DFT results

Q: What does r2SCAN+U give for silver magnesium chromium fluoride (AgMgCrF$_6$) (space group P-31c)?
A: The valence-band effective DOS at 300 K is 1.2e+21 cm⁻³, the energy offset ΔE to the next same-spin valence band is 0.00 eV and the energy spacing ΔE between the α- and β-spin valence-band tops is 0.08 eV.

Task: estimate the r2SCAN result for Ba$_2$B$_2$O$_5$ (space group P2$_1$/c).
Answer: single-crystal elastic constant C11 93.1 GPa, single-crystal elastic constant C12 61.8 GPa, single-crystal elastic constant C13 58.5 GPa, single-crystal elastic constant C22 130 GPa, single-crystal elastic constant C23 41.1 GPa and single-crystal elastic constant C33 87.9 GPa

Task: estimate the r2SCAN+rVV10 result for silver gold oxide (AgAuO$_2$) (space group C2/m).
Answer: Ag 4d orbital occupancy per atom 9.8, Ag 4d-band center vs. VBM (occupied states) -3.00 eV, Au 5d orbital occupancy per atom 8.8, Au 5d-band center vs. VBM (occupied states) -4.87 eV, O 2p orbital occupancy per atom 4.9 and O 2p-band center vs. VBM (occupied states) -4.60 eV

Q: What does r2SCAN give for MgPd2Au (space group P4/mmm)?
A: The N(E$_F$) is 0.43 per eV per atom.

Q: What does r2SCAN give for intermetallic Ca$_2$In$_3$Sn$_4$ (space group C2/m)?
A: The bulk modulus K is 41 GPa.

Q: What does r2SCAN give for KZn4AsP2 (space group R-3m)?
A: The energy above the hull (EAH) is 10 meV atom⁻¹, the cohesive energy is 2.45 eV per atom and the volumetric mass density is 4.41 g/cm³.

Q: What does r2SCAN give for strontium osmium oxide (Sr$_{11}$Os$_4$O$_{24}$) (space group I4$_1$/a)?
A: The net μ$_{spin}$ (SOC) is 0.07 μB per formula unit.

Q: What does r2SCAN+rVV10 give for Tl$_4$N$_2$Br$_5$ (space group C2/m)?
A: The real relative permittivity (n² − k²) at 633 nm is 3.8 and the ε$_2$ at 633 nm is 1.9.